DFT results

GGA-PBEsol gives tetragonal WCo7 (P4/mmm, tetragonal) a ΔH_f of 0.00 eV/atom.